Simulation summary

Cu3PSe4 (I-42m) was studied in DFT-r2SCAN, where its formation energy equals -0.20 eV/atom.